DFT results

formula & case & functional & remark & result \\
\hline
Ru(10$\bar{1}$5) with adsorbed B2 & - & optB88-vdW//rev-vdW-DF2 & the same calculation in rev-vdW-DF2 missed its lab check; some starts fell apart, so it may be short-lived & formation energy (against BH3(g) and H2(g)) -2.55 eV \\
Mo(110) with adsorbed Mo(C$_{2}$H$_{5}$)F$_{4}$ & - & rev-vdW-DF2 & this method missed its lab check; some starts fell apart, so it may be short-lived & formation energy (against Mo(s), CH4(g), HF(g) and H2(g)) -2.81 eV \\
one extra H2O molecule (intact or dissociated into two OH groups) in low-density a-InGaZnO$_{4}$ (4.75 g/cm³) & at a site beside a void where it rests at charge 0 as two hydroxyls, with O bonded to Zn at 2.08 Å, Zn at 2.13 Å, Zn at 2.16 Å, and O bonded to Zn at 1.99 Å, In at 2.12 Å, Fermi level at the conduction band minimum, against water vapour & HISS & a learned potential made the glass; not checked against measurements, and a related check on crystals missed; without dispersion; one site in one model & formation energy (charge 0) -2.56 eV \\
missing Rh atom in the fcc Rh(210) surface & larger surface supercell with 180 sites in total, non-reconstructed & RPBE & not checked against measurements; this ideal face wouldn't be stable in equilibrium & formation energy (against the bulk) -0.03 eV \\